Computed values

gaseous Co(SiH3)(CO)⁺, doublet, cation of: carbonyl(silyl)cobalt / ωB97M-V//ωB97X-D3(BJ) (remark: spin-contaminated) / electronic energy of the quartet relative to the doublet: 0.35 eV
isolated system of one neutral fluorine atom and one neutral chlorine atom, lowest-energy state found, separate α and β spatial orbitals / scalar-relativistic r²SCAN / net number of unpaired spins (0.1 Å apart): 2 / net number of unpaired spins (0.125 Å apart): 2 / net number of unpaired spins (0.15 Å apart): 2 / net number of unpaired spins (0.2 Å apart): 2 / net number of unpaired spins (0.25 Å apart): 2 / net number of unpaired spins (0.3 Å apart): 2
cubic carbon (C) (Fd-3m), [11-2] shear on (111) at fixed hydrostatic p = 8 GPa, other σ_ij relaxed, σ and ε taken with respect to the unsheared state at p / HSE06 on r²SCAN geometries (remark: not checked against measurements) / ideal shear strength (estimated at r2SCAN's peak strain): 112.1 GPa
Sb adatom defect on a suspended 1T-SnS2 monolayer / r²SCAN+rVV10 (remark: a further charge may be stable) / most stable charge with Fermi level in mid gap: 1 e
α-quartz SiO2 (P3221), interstitial H next to interstitial H, charge -1, spin 1/2, about C2 symmetry, nucleus: Si with 2 H at 1.63 Å and 4 O at 1.68 to 1.73 Å, 1.63 Å from the atom with the most spin / DD-PBE0 on HSE06 geometries (remark: this charge is never the stable one; the isotropic part lacks core polarization) / isotropic ²⁹Si hyperfine coupling a: 71.2 MHz / axial ²⁹Si hyperfine coupling b (A∥ = a + 2b): -12.7 MHz
gaseous CuClBr, name: bromochlorocopper / ωB97M-V without VV10//ωB97X-D3(BJ) / dipole moment: 0.75 D
the gas-phase dissociation TaF4(NHMe)⁻ → TaF3(NHMe) + F⁻ / ωB97M-V//ωB97X-D3(BJ) (remark: not checked against measurements) / dissociation energy at 0 K: 3.73 eV
bare RuAl(110), I atom (bonded to Hf, and to 2 Ru of the surface; one of 2 alike) of intact adsorbed HfI4, coverage 1.00 per nm² / RPBE ΔSCF on r²SCAN+rVV10 geometries (remark: not checked against measurements; partly dissociated, with a bond stretched by over 18%) / core-level I 3d5/2 binding-energy shift (relative to I bonded to Hf in gaseous HfI4, after adding the adsorbate-free surface's work function): -1.72 eV
tetragonal zirconium trialuminide (Al3Zr) (I4/mmm), Al-rich by 0.2 at.%, D0_23 phase / r²SCAN + dilute-defect thermodynamics (remark: this method missed its lab check on diffusion in compounds; a lower path may exist) / effective activation energy at 300 °C of diffusion by the Al antisite-vacancy pair, formation plus migration (in the basal plane): 3.41 eV / effective activation energy at 300 °C of diffusion by the divacancy, formation plus migration (in the basal plane): 4.24 eV
the aqueous cleavage of the Si-O bond of Si(OH)3-OSi(OH)3 (a cluster model of SiO2) by H2O2 (keeping its O-O bond), 3 further explicit waters, etchant at 1 mol/L, associative path / PBE0-D3(BJ)/SMD//B3LYP-D4 (remark: this method missed its lab check) / Gibbs energy of the product complex relative to the separated reactants (25 °C): 39.1 kJ/mol
the gas-phase reaction Ru(dmbd)(CO)2 + Si(NH2)4 → RuH(NHSi(NH2)3)(dmbd)(CO)2, second reactant: a molecular model of an amino group; surface modeled: silicon nitride; dmbd: 2,3-dimethylbutadiene / ωB97X-D3(BJ) (remark: the pair has a much lower bound form, so the molecule may stay on the site instead; the new group bends back onto the metal, which a surface may not allow; the path may end in a higher isomer of the product) / reaction entropy at 298 K and 1 bar: -189.0 J/(mol K) / zero-point contribution to the reaction enthalpy: 1.2 kJ/mol
a 4-layer stack of WSe2 in AbA CaC BcB CbC stacking, sites lettered from the bottom, anions in capitals / r²SCAN+rVV10 / lattice constant (fixed at the lone layer's): 3.303 Å
outward H diffusion at CoSi2(110) (Co/Si termination), 1.2 H atoms/nm², from the most stable subsurface site within 2.15 Å of the surface to the most stable surface site, tunneling neglected / BEEF-vdW + harmonic transition-state theory on rescaled rev-vdW-DF2 geometries and vibrations (remark: not checked against measurements) / log10 of the rate constant in s⁻¹ (200 °C): 13.0 / log10 of the rate constant in s⁻¹ (300 °C): 13.1 / log10 of the rate constant in s⁻¹ (400 °C): 13.1
isolated system of one neutral silicon atom and one neutral sulfur atom, collision treated classically, repulsive wall only, lowest state found, as a function of relative translational energy / scalar-relativistic MP2 (remark: not checked against measurements; less sure, as one determinant describes the pair poorly) / momentum-transfer cross section (at 3000 eV): 0.297 Å²
β-Si3N4(0001) with 6.0 NH2/nm² and 6.0 NH/nm², band of the symmetric N-C stretch of CH3 bonded to N (mixed with the rock of CH3 bonded to N; 3 modes per cell) at the reacting site after the step N-H* + Hf(NMe2)4 → N-Hf(NMe2)3* + HNMe2, in-plane cell area of 1.5 nm² / r²SCAN+rVV10 (remark: not checked against measurements; the product may have lower forms) / infrared intensity (per cell, field normal to the surface): 11 km/mol
one Zn atom on a free-standing 1H-WSe2 monolayer with a top-bottom Se vacancy pair at the closest possible separation, at the saddle point for penetration through the sheet / r²SCAN+rVV10 / distance from the sheet's mid-plane: 1.11 Å / Bader charge of Zn: 0.10 e / Hirshfeld moment of Zn: 0.00 μB / net spin moment: 0 μB / shortest Zn-W distance: 2.52 Å / deformation energy of the sheet: 3.86 eV